Simulation summary

1. Y2AsSb (P3m1), under 6 GPa: N12-SX density of states within about 0.2 eV of the Fermi energy 0.126 states/eV per atom